Q: What does LDA give for Zn-Ti co-doped wurtzite AlN with 25% Zn and 25% Ti on the cation sites (0 GPa, Al$_{24}$Zn$_{12}$Ti$_{12}$N$_{48}$ quasirandom supercell, single configuration)?
A: The static relative permittivity ε$_r$ normal to c at constant strain is 11.36 and the static dielectric constant along c at fixed strain is 13.96.

Q: What does HSE give for substitutional point defect In_N in an unsupported h-BN monolayer (remark: the conduction band edge is a weakly bound state; such values missed their lab check)?
A: The (+/0) thermodynamic transition level below the conduction band edge is 3.96 eV and the (0/-) thermodynamic transition level below the conduction band edge is 0.82 eV.

Q: What does transition-state theory on rev-vdW-DF2//r2SCAN+rVV10 give for the reaction O-H* + Ru(EtCp)(NC4H4) → O-Ru(EtCp)* + pyrrole (Ru(EtCp)(NC4H4) = (ethylcyclopentadienyl)(pyrrolyl)ruthenium) on methylated a-SiO$_2$ representing SiOCH, with surface densities of 2.8 nm⁻² for Si-CH$_3$ and 1.4 nm⁻² for OH (1.45 nm² surface unit cell, gas-phase pressure of 10 Pa) (remark: not checked against measurements; one patch of a glass that a learned potential made; the slab may have a lower form)?
A: The activation energy from the local Arrhenius slope for gaseous product desorption at 250 °C is 1.07 eV and the log10 of the first-order rate constant for desorption of the gaseous product in s⁻¹ at 250 °C is 7.1.

Q: What does r²SCAN give for a Ga atom (bonded to 4 O; 3.84 Å from the defect) at an O vacancy holding two H (charge +2; as one H on metal and a hydroxyl; the missing O was bonded to 1 In, 1 Ga and 1 Zn; nearest metals Ga at 1.8 Å, Zn at 2.1 Å, In at 2.1 Å, Ga at 3.0 Å and Zn at 3.6 Å) in amorphous 2:1:1 indium-gallium-zinc oxide (remark: such values missed their lab check; a learned potential made the glass; includes a lasting rearrangement of the glass; the sign means little, as η is near 1)?
A: The ⁷¹Ga NMR quadrupolar coupling parameter C_Q is -9.2 MHz and the electric-field-gradient (EFG) asymmetry η is 0.96.

Task: estimate the transition-state theory on HSE06-D3(BJ)//r2SCAN+rVV10 result for the reaction SiH4(g) + H* → SiH3* + H2(g) (exchange with a surface group; the molecule's H atom bonds to the surface group's H atom, and the rest of the molecule stays on the surface) at a surface Al atom on H-terminated AlN(0001) (H on 3 of every 4 surface atoms, 1.00 nm² slab cell) (remark: not checked against measurements).
Answer: log10(rate/s⁻¹) per free site from the gas at 1 Torr, 1100 °C 2.7, log10(rate/s⁻¹) per free site from the gas at 1 Torr, 1350 °C 2.9, log10(rate/s⁻¹) per free site from the gas at 1 Torr, 1600 °C 3.1, log10 of the surface reaction rate constant in s⁻¹, starting from the adsorbed state, at 1100 °C 8.1, log10 of the surface reaction rate constant in s⁻¹, starting from the adsorbed state, at 1350 °C 8.7 and log10 of the surface reaction rate constant in s⁻¹, starting from the adsorbed state, at 1600 °C 9.1

Task: estimate the RPBE//rev-vdW-DF2 result for the dissociation of adsorbed cyclo[CH(SiI)CHCHCHCH] into adsorbed Cp and SiI on the Ni-terminated (100) surface of δ-Ni$_2$Si (lattice parameters b < a < c).
Answer: intrinsic activation energy of the surface step, from the adsorbed reactant 0.63 eV

Q: What does PBEsol ΔSCF on r2SCAN+rVV10 geometries give for a C atom (in C3H7Cl2Si; bonded to 3 H and C) of reacted Si(nPr)Cl3 (split into C3H7Cl2Si (on Hf and O) and Cl (on Hf)) on OH-terminated m-HfO$_2$($\bar{1}$11) (terminal OH: 2.3 nm⁻², bridging OH: 2.3 nm⁻²) (adsorption density 0.76 nm⁻²) (remark: its lab check passed, but had no case like this; other products may be lower)?
A: The E$_B$(C 1s) (adsorbate-free surface E$_{vac}$ = 0, calibrated to one experimental line) is 289.51 eV.

Q: What does scalar-relativistic LDA give for a single gas-phase pair of neutral Ca and Ga atoms (collision treated classically, repulsive wall only, lowest state found, as a function of relative translational energy) (remark: not checked against measurements)?
A: The σ$_m$ at 100 eV is 3.63 Å², the σ$_m$ at 300 eV is 2.10 Å², the σ$_m$ at 1000 eV is 1.06 Å² and the σ$_m$ at 3000 eV is 0.530 Å².

Task: estimate the ωB97M-V/C-PCM//B3LYP-D4 result for the aqueous cleavage of the Si-O bond of Si(OH)3-OZr(OH)3 (a cluster model of a silicate of Zr) by OH⁻ (3 further explicit waters, etchant at 1 mol/L, associative path) (remark: this method missed its lab check; the change with temperature is unreliable; the metal has fewer neighbors than in many solids, so may react far more easily than its film; the metal may hold too few waters; forms with a further bridge, which can be much lower, were left out).
Answer: log10 of the per-bond transition state theory rate in s⁻¹ at 80 °C in 1 M etchant 0.6

Task: estimate the r²SCAN result for a Ga atom (bonded to 4 O at 1.83 to 1.89 Å) (the lower in coupling of 2 such) in amorphous 1:2:1 indium-gallium-zinc oxide (defect-free, melt-quenched sample 4) (remark: such values missed their lab check; a learned potential made the glass).
Answer: ⁷¹Ga NMR quadrupolar coupling parameter C_Q -16.0 MHz and electric-field-gradient (EFG) asymmetry η 0.70

Task: estimate the ωB97X-D3(BJ) result for gaseous [CuI]2 (name: copper monoiodide dimer).
Answer: zero-point energy correction 0.060 eV

Task: estimate the HSE result for a near-interface interstitial H atom in the Al$_2$O$_3$-on-GaN(0001) stack (5.1 Å from interface 2 toward the GaN bulk, N-polar GaN(000$\bar{1}$) in contact with Al$_2$O$_3$, +1 charge state bonded to 1 N, -1 charge state bonded to 3 Ga) (remark: one site in one model; a metastable level; this method missed its lab check).
Answer: defect transition level above the valence band of GaN for charge 0 → -1, without lattice relaxation after the transition 3.05 eV, Franck-Condon relaxation energy in charge state -1 after the vertical transition from 0 1.11 eV, defect transition level above the valence band of GaN for charge -1 → 0, without lattice relaxation after the transition 1.05 eV, Franck-Condon relaxation energy in charge state 0 after the vertical transition from -1 0.90 eV and mass-weighted displacement ΔQ between charge states 0 and -1 2.2 amu^½ Å

Q: What does r2SCAN+rVV10 give for a slab model of the orthorhombic Pca21 ZrO$_2$ (110) surface (free-standing, 8 cation layers) (polar c axis, -3% in-plane biaxial strain, unpassivated) (remark: not checked against measurements; it may have no barrier to the lower form; only metastable)?
A: The distance between cation planes 1 and 2, counting from the side with the higher vacuum potential is 1.618 Å, the distance between cation planes 2 and 3, counting from the side with the higher vacuum potential is 2.020 Å, the distance between cation planes 3 and 4, counting from the side with the higher vacuum potential is 1.783 Å, the distance between cation planes 4 and 5, counting from the side with the higher vacuum potential is 2.038 Å, the distance between cation planes 5 and 6, counting from the side with the higher vacuum potential is 1.653 Å and the distance between cation planes 6 and 7, counting from the side with the higher vacuum potential is 2.180 Å.

Q: What does HSE give for a Ru$_{i}$ center in alpha-Al$_2$O$_3$ (R$\bar{3}$c) (total magnetic moment 1 μB for q = +3 and 0 μB for q = +2, metastable configuration at q = +3) (remark: such energies were too low in their lab check)?
A: The vertical emission energy for radiative electron capture at charge state +3 is 5.26 eV, the E$_{opt}$ (vertical), electron photoionization to the conduction band from charge +2 is 7.46 eV, the vertical PL energy, valence band hole captured by the defect at q = +2 is 0.66 eV and the E$_{opt}$ (vertical), hole photoionization to the valence band from charge +3 is 2.86 eV.

Task: estimate the LAK + defect scattering theory result for a Sb$_{Sc}$ center in Al$_3$Sc (Pm$\bar{3}$m) (remark: not checked against measurements).
Answer: residual resistivity increase per at.% of defects, dilute limit 10.3 μΩ cm per at.%

Q: What does vdW-DF2 give for HCl adsorbed on bare NiSi(010), in the setting Pnma, whose b is the shortest axis (coverage 0.89 per nm², reacted: split into Cl (on Si) and H (on Si), 1 Cl-H bond opened) (remark: not checked against measurements; the thin slab distorts; the surface is metastable, as it has a lower form; other products may be lower)?
A: The adsorption energy with surface reaction, referenced to the gas-phase molecule (exothermic negative) is -1.76 eV.